Calculated properties

Calculations on trigonal Co2ZrLaSi2 (P-3m1) (-1% biaxial strain parallel to (0001)) with HSE12s+SOC yield a volume of 18.1 Å³/atom.
With GGA-PBEsol, we obtain for InGaF6 (R-3) a shear modulus (Hill average) of 30.16 GPa, a Young's modulus (Hill average) of 64.83 GPa, a highest zone-centre vibration of the computed cell of 611.1 cm⁻¹, an energy of mixing from GaF3 and InF3 in the R-3c structure of -4.683 meV/atom, a longitudinal speed of sound in a polycrystal of 3.748 km/s and a transverse speed of sound in a polycrystal of 2.541 km/s.